Calculated properties

* NbSn [P213]: r²SCAN Nb 4d PDOS at E_F (states/eV/Nb atom) 0.66, Sn 5s PDOS at E_F (states/eV/Sn atom) 0.011, Sn 5p PDOS at E_F (states/eV/Sn atom) 0.12
* CrMn₃N [Pmn2₁]: r²SCAN Cr 3d PDOS at E_F (states/eV/Cr atom) 0.61, Mn 3d PDOS at E_F (states/eV/Mn atom) 0.52, N 2p PDOS at E_F (states/eV/N atom) 0.078
* SrLaAl4 [F-43m]: r²SCAN Sr 4d PDOS at E_F (states/eV/Sr atom) 0.49, La 5d PDOS at E_F (states/eV/La atom) 0.82, La 4f PDOS at E_F (states/eV/La atom) 0.10, Al 3p PDOS at E_F (states/eV/Al atom) 0.35
* YScSb₂ [P4/mmm]: r2SCAN+rVV10 Y 4d PDOS at E_F (states/eV/Y atom) 0.14, Sc 3d PDOS at E_F (states/eV/Sc atom) 0.18, Sb 5s PDOS at E_F (states/eV/Sb atom) 0.001, Sb 5p PDOS at E_F (states/eV/Sb atom) 0.082
* CuAg5 [P4/mmm]: r²SCAN Cu 3d PDOS at E_F (states/eV/Cu atom) 0.079, Ag 4d PDOS at E_F (states/eV/Ag atom) 0.040
* Sc₆Fe₂In [Immm]: r²SCAN Sc 3d PDOS at E_F (states/eV/Sc atom) 0.81, Fe 3d PDOS at E_F (states/eV/Fe atom) 0.57, In 5s PDOS at E_F (states/eV/In atom) 0.020, In 5p PDOS at E_F (states/eV/In atom) 0.25
* Mg12IrIn6 [R-3]: r²SCAN Ir 5d PDOS at E_F (states/eV/Ir atom) 0.44, In 5s PDOS at E_F (states/eV/In atom) 0.087, In 5p PDOS at E_F (states/eV/In atom) 0.35
* RuV₄S₈ [P6₃/mmc]: r²SCAN Ru 4d PDOS at E_F (states/eV/Ru atom) 0.53, V 3d PDOS at E_F (states/eV/V atom) 0.42, S 3p PDOS at E_F (states/eV/S atom) 0.094